DFT results

freestanding Hf0.5Zr0.5O2 membrane with (101) faces and 8 cation layers, derived from the polar oIII polymorph (Pca2_1), P along c, Hf and Zr ordered on alternate planes, F⁻ adsorption on the positive side and F-for-O substitution on the negative side, 2 of each per 37 Å² by r2SCAN+rVV10 (remark: not checked against measurements; it may have no barrier to the lower form; only metastable) -> (d_7,8 − d_bulk)/d_bulk for cation planes numbered from the +P face -12.2 %
RuAl (space group Pm-3m), Ge migration by the vacancy mechanism, on Al's site, paired with a vacancy of Al by DFT-r2SCAN (remark: a structure wasn't relaxed in its final electronic state) -> Bader charge on Ge at the saddle point 0.23 e, magnetic moment of Ge at the transition state 0.0 Bohr magnetons, relaxation volume at the saddle point 1.4 Å^3, shortest Ge–Ru separation in the transition-state geometry 2.54 Å, shortest Ge–Al separation in the transition-state geometry 2.99 Å